First-principles data

Within r²SCAN, NiMn3 in I4/mmm, no. 139 is found to have a local magnetic moment on Ni of 0.83 Bohr magnetons. Pd5RhMg6 in Cmmm, no. 65 was studied in r²SCAN, where its Rh 4d electron count per atom (filled states) equals 8.9, its Rh 4d-band center vs. EF (occupied states) equals -2.15 eV, its Pd 4d electron count per atom (filled states) equals 9.6 and its Pd 4d-band center vs. EF (occupied states) equals -3.35 eV.